Simulation summary

At the r2SCAN-D4//rev-vdW-DF2 level, solid Pb(C5H7O2)2 (P21/c phase, molecular solid, 4 formula units in each primitive cell) (remark: the same calculation in rev-vdW-DF2 missed its lab check on differences between like compounds; melting and decomposition are ignored; this method overstates metal-organics' vapor pressures, on average over tenfold) shows a log10 of the vapor pressure in Pa (25 °C) of -3.1, a log10 of the vapor pressure in Pa (100 °C) of 1.0, a log10 of the vapor pressure in Pa (150 °C) of 2.9, a log10 of the vapor pressure in Pa (200 °C) of 4.4 and a sublimation temperature at a vapor pressure of 1 Torr of 402 K. According to r²SCAN, an O atom occupying a N lattice site in beta-trisilicon tetranitride (N site type: 3 × Si at mean 1.74 Å, spin polarization 1 μB at q = -2 and 0 μB at q = -3, metastable minimum used for q = -2) (remark: it has rearranged away from the named sites; one charge is never the lowest (negative U); from an extrapolated curve; such barriers missed their lab check, and real ones can be far lower) has a classical capture barrier from the configuration-coordinate curves (hole capture at charge -3) of 1.82 eV. At the scalar-relativistic r2SCAN level, a two-atom system of uncharged Mn and Kr in free space (lowest state found, φ defined by V(r) = (Z_1Z_2e²/4πε_0r)φ(r)) (remark: not checked against measurements) shows a screening function (3.25 Å apart) of 3.21e-05, a screening function (3.5 Å apart) of 1.8e-05 and a screening function (3.75 Å apart) of 8.56e-06. According to ωB97X-D3(BJ), gaseous Ga(NEt2)2⁺ (singlet, cation of: bis(diethylamido)gallium) has a zero-point energy of 7.614 eV.